First-principles data

compound, symmetry, system, method, remark, result
hydroxylated m-ZrO₂(1̄11) surface at a bridging OH coverage of 4.5 nm⁻², -, "band of the skeletal bend at Zr bonded to seven O (mixed with the skeletal bend at Mo bonded to Cl and four O; 3 modes per cell) at the reacting site after the step O-H* + MoO2Cl2 → O-MoO2Cl* + HCl, cell area 1.3 nm²", r2SCAN+rVV10, "not checked against measurements; the product may have lower forms; less sure, as it couples to atoms that were held", surface-normal component of the infrared intensity per cell 17 km/mol
a-SiO₂, -, "reaction Si-O + H2O → Si-OH + H-O of one molecule with one Si-O bond, at one 1.65 Å bond picked for a low product, with the attacked Si bonded to 4 O, and the leaving O to 2 Si at an angle of 157° to the bond, before the molecule comes", r2SCAN+rVV10, a learned potential made the glass, atoms-in-molecules (AIM) charge on the Si undergoing attack 3.27 e; Bader charge on the leaving O atom -1.64 e
"hydroxylated monoclinic HfO₂(1̄11) surface (2.3 terminal OH/nm², 2.3 bridging OH/nm²)", -, "surface Hf atom (bonded to 6 O, and to F of the adsorbate; 1.6 Å below the adsorbate-free surface's top heavy atom; one of 2 alike) beside intact adsorbed HfF4, coverage = 0.76/nm2", r2SCAN on r2SCAN+rVV10 geometries, -, Bader charge on Hf in the ground state 2.68 e; Bader charge of Hf with the core hole (hole charge included) 2.85 e
the gas-phase dissociative ionization e⁻ + Ti(NH2)(NMe2)2 → Ti(NMe2)2⁺ + NH2 + 2 e⁻, -, -, r2SCAN-D4//ωB97X-D3(BJ), not checked against measurements, thermochemical onset at 0 K 9.74 eV
clean ruthenium (0001) surface, -, "reaction MeSH → SMe* + H* (by S-H scission; MeSH = methanethiol), 1.01 nm² supercell", optB88-vdW//r2SCAN+rVV10, not checked against measurements, reaction energy from the separated reactants to the adsorbed products -2.72 eV
BaZn₂, C2/c, "DFT structure at the r2SCAN level, a axis longest and c shortest", HSE06, in the main functional it relaxed into a higher symmetry, "resistivity × mean free path (constant MFP, based on direction-averaged conductivity) 21.2 ×10⁻¹⁶ Ω m²"
wurtzite AlN, P63mc, "Se on N's site, charge +1, no free-carrier scattering, 1e20 defects/cm³, averaged over directions", HSE06 (partly with r2SCAN force constants) + T-matrix and Boltzmann transport, the same calculation in r2SCAN missed its lab check on dopants that give free carriers; the defect's scattering is probably a little low, loss of lattice thermal conductivity (LTC) at 300 K 61 %; excess thermal resistivity at 300 K 4.7 m K/kW
"hydroxylated wurtzite ZnO(101̄0) with 3.0 terminal OH, 3.0 bridging OH and 3.0 H₂O per nm², with C₂H₆ adsorbed", -, "not dissociated, surface concentration 0.75E14 cm-2", r2SCAN+rVV10, -, Bader net charge on the adsorbed molecule or its fragments 0.00 e; adsorption-induced vacuum level shift -0.04 eV
bare amorphous InGaZnO4, -, "I atom (bonded to 3 Zn of the surface) of reacted SiH2I2 (split into H2ISi (on O) and I (on Zn)), coverage 0.86 per nm²", r2SCAN on r2SCAN+rVV10 geometries, "one small patch, and a learned potential made the glass; other products may be lower", Bader charge on I in the ground state -0.41 e; Bader charge of I with the core hole (hole charge included) 0.17 e; Bader electron gain ΔN of the adsorbate in response to core ionization (overestimates the transferred charge) 0.36
bare Mo(110), -, "C atom (in C2H5; bonded to 2 H and C, and to 3 Mo of the surface) of reacted EtI (split into C2H5 (on Mo) and I (on Mo)), coverage 0.89 per nm²", RPBE ΔSCF on r2SCAN+rVV10 geometries, "its lab check passed, but had no case like this; other products may be lower", "C 1s BE (vs. E_F, one-point calibration to experiment) 284.72 eV"
AlMe3 adsorbed on amorphous Al2O3 with 7.2 F per nm², -, "coverage 0.90 per nm², reacted: split into AlC2H6 (on F) and CH3 (on Al), 1 Al-C bond opened", r2SCAN+rVV10, "not checked against measurements; one small patch, and a learned potential made the glass; counts from the monomer, though the vapour can be largely dimers; the surface is metastable, as it has a lower form; other products may be lower", reactive adsorption energy E_ads vs. gas-phase adsorbate (more negative = stronger binding) -2.04 eV
bare (100) face of TiN, -, "reaction [C6H6N]* + Mo(PhEt)2 → [C6H6N]Mo(PhEt)* + PhEt (Mo(PhEt)2 = bis(ethylbenzene)molybdenum) at a full inhibitor layer of aniline (bound by aniline → C6H6N* + ½ H2; 4.5 per nm²), less one molecule per cell,, 1.78 nm² supercell", rev-vdW-DF2//r2SCAN+rVV10, not checked against measurements; a structure isn't fully relaxed, reaction energy from the separated reactants to the adsorbed products 0.77 eV; overall energy change of reaction from isolated reactants to isolated products 1.30 eV
elementary step CH₃CH(CH₃)NC(CH₃)NC(CH₃)₂O* + * → CH₃CH(CH₃)NC(CH₃)N* + CH₃C(CH₃)O* on Cu(111), -, -, harmonic transition-state theory on r2SCAN+rVV10//rev-vdW-DF2, the same calculation in rev-vdW-DF2 missed its lab check on barriers, "decadic logarithm of the forward rate coefficient in s⁻¹ at 200 °C 5.2; decadic logarithm of the forward rate coefficient in s⁻¹ at 300 °C 6.6; decadic logarithm of the forward rate coefficient in s⁻¹ at 400 °C 7.7; log10 k_b (s⁻¹ per site, unit coverages) at 300 °C 6.4"
RhSi, P2₁3, "silicon atoms randomly occupying rhodium lattice sites, 6.2 defects per 100 lattice sites, i.e. 12% of the Rh sublattice", PBEsol, "the lattice partly rebuilt itself on relaxing; a cell changed shape, which a film might not allow; not fully relaxed", DOS at E_F 0.32 states/(eV atom)
β-Ga₂O₃, C2/m, "N–vacancy defect pair (N_O–V_O), charge +2, spin 1/2, on the O site with 4 Ga at a mean 2.01 Å and the O site with 3 Ga at a mean 1.87 Å, about C1 symmetry, nucleus: O with 3 Ga at 1.84 to 1.96 Å, 2.96 Å from the atom with the most spin", r2SCAN on HSE06 geometries, -, nuclear quadrupole coupling constant of ¹⁷O 5.93 MHz; spin density integrated over the atom's Voronoi cell 0.028 electrons
hcp Cd, -, crystal structure from r2SCAN, HSE06, -, mean Fermi velocity v_F 17.2 ×10⁵ m/s